Computed values

α-cristobalite SiO2(101) with a surface NH2 density of 4.9 nm⁻², C atom (in C6H18N3Zr; bonded to 3 H and N; one of 6 alike) of the adsorbed product of the step N-H* + Zr(NMe2)4 → N-Zr(NMe2)3* + HNMe2, adsorbed at an areal density of 0.61/nm² | r2SCAN ΔSCF on r2SCAN+rVV10 geometries (remark: not checked against measurements; one of several forms of this termination; the surface is metastable, as it has a lower form; the product may have lower forms) | C 1s core-level shift (CLS) vs. gas-phase Zr(NMe2)4 C bonded to 3 H and N, mean of 8 alike atoms -1.15 eV | initial-state part of the C 1s shift (relative to C bonded to 3 H and N in gaseous Zr(NMe2)4, a mean over 8 such atoms) -0.45 eV | final-state (screening) part of the C 1s shift relative to C bonded to 3 H and N in gaseous Zr(NMe2)4, a mean over 8 such atoms -0.70 eV